DFT results

crystal  symmetry  case  expt.  theory  remark  E_vac − E_VBM [eV]
wurtzite SiGe  P63mc  (11-20) surface, 7.9 Å film, hydrogen-capped  -  PBE  -  4.8
PbZnSe2  R3m  2D form, 2-layer stack  -  PBE+D3(BJ)  -  5.6
In2BAs3  Imm2  (100)-oriented surface, t_film = 7.8 Å  -  PBEsol  -  4.8
Na4ZrCO6  C2  (100) surface, 4.7 Å film  -  PBE  -  4.1
Sr2Ca2SiGe  Pmn2_1  (100)-oriented surface, t_film = 9.8 Å  -  PBEsol  -  2.9
InAl2As3  I-4m2  (100)-oriented surface, t_film = 8.2 Å  -  PBEsol  -  5.2
ZrSSe  R3m  2D form, 2-layer stack  -  PBE+D3(BJ)  doubtful  6.4
Cd2Hg3ZnTe6  Cm  (010) surface, 13.5 Å film  -  LDA  -  5.2
In2GaAlN4  P3m1  (11-20)-oriented surface, t_film = 6.7 Å  -  HSE06@PBE  -  6.2
SnSe2  -  2D form  -  PBEsol  -  6.0
ordered Mg0.5Cd0.5Te  R3m  (11-20)-oriented surface, t_film = 4.6 Å  -  PBEsol  -  5.7
ZnSiN2  R3m  (11-20)-oriented surface, t_film = 6.2 Å  -  PBE  -  5.6
ordered Mg0.5Zn0.5O  R3m  (11-20)-oriented surface, t_film = 4.9 Å  -  PBEsol+D3  -  5.4
Sb2Ge3O9  -  2D form  -  HSE06@PBE  -  7.4
4H-SiC  -  (10-10)-oriented surface, 10.7 Å slab, dangling bonds saturated with H  -  PBEsol+D3(BJ)  -  4.9
altaite (PbTe)  -  (001)-oriented surface, t_film = 16.1 Å  PbTe (Fm-3m): ionisation energy = 5 eV (photoemission threshold)  HSE06@PBE  -  4.7
ordered Hf0.5Ti0.5O2  P2_12_12  (010)-oriented surface, t_film = 5.1 Å  -  revPBE  -  6.4
CdHgSSe  R3m  (11-20) surface, 8.5 Å film  -  HSE03  -  6.1
hexagonal Y2O3  P-3m1  (11-20)-oriented surface, t_film = 7.3 Å  -  r2SCAN+D3(BJ)-ATM  -  4.5
Ga3PAs2  P6_3mc  (10-10)-oriented surface, t_film = 10.2 Å  -  PBEsol  -  4.9
ordered Mg0.5Zn0.5Te  R3m  (11-20)-oriented surface, t_film = 4.4 Å  -  PBEsol  -  5.7
CsO  Immm  (010)-oriented surface, t_film = 9.5 Å  -  PBEsol  -  2.4
gray tin (Sn)  -  (110)-oriented surface, 9.4 Å slab, dangling bonds saturated with H  -  PBEsol+D3(BJ)  -  4.6
Ge2Si3  C2/m  (001) surface, 10.6 Å film, hydrogen-capped  -  RPBE  -  4.8